Computed values

Ge on In's site near the interface of amorphous HfO2 on amorphous In3GaZn2O8, 0.7 Å into the amorphous In3GaZn2O8 from interface 2, at a site bonded to 6 O | hybrid DFT (HSE06) (remark: one site in one model) | spin-only total magnetic moment of the supercell, charge state -1 0.00 μ_B | nearest-neighbor distance of the Ge atom, to O, charge state -1 1.912 Å | IAO partial charge on Ge (charge state -1) 0.85 e
a W vacancy near the interface of amorphous HfO2 on monolayer WSe2, 3.2 Å into the monolayer WSe2 from interface 1, at a site bonded to 6 Se | HSE06+D3(BJ) (remark: one site in one model; the carrier is trapped on other atoms nearby; the defect moves or rebonds away from this site) | spin-only total magnetic moment of the supercell, charge state 0 0.00 μ_B | R_min(Se-Se) across the vacancy (charge 0) 2.94 Å
(V_S + O) near the interface of monolayer WS2 with an overlying amorphous HfO2 film, distance to interface 1 = 1.5 Å, in 1L-WS2 | HSE06+D3(BJ) (remark: one site in one model) | spin-only total magnetic moment of the supercell, charge state 0 0.00 μ_B | nearest-neighbor distance of the O atom, to W, charge state 0 2.057 Å | IAO partial charge on O (charge state 0) -0.68 e
V_O–S complex near the o-Hf0.5Zr0.5O2(100)/a-SiO2 interface, within orthorhombic-phase Hf0.5Zr0.5O2 at a distance of 0.7 Å from interface 1 | hybrid DFT (HSE06) (remark: one site in one model) | spin-only total magnetic moment of the supercell, charge state +3 1 μ_B | nearest-neighbor distance of the S atom, to O, charge state +3 1.557 Å | IAO partial charge on S (charge state +3) 0.52 e | peak single-atom spin from Hirshfeld population analysis, on S, in the +3 charge state 0.48 μ_B